At the LAK on r2SCAN geometries level, an O atom (bonded to 3 In; 3.14 Å from the defect) at an O vacancy (charge 0; the missing O was bonded to 2 In and 1 Zn; nearest metals In at 1.8 Å, Zn at 2.2 Å, In at 2.5 Å, Ga at 3.3 Å and In at 3.6 Å) in low-density non-crystalline InGaZnO4 (mass density 4.75 g/cm³) (remark: such values missed their lab check; a learned potential made the glass; includes a lasting rearrangement of the glass) shows a ¹⁷O quadrupolar coupling constant C_Q of 5.07 MHz.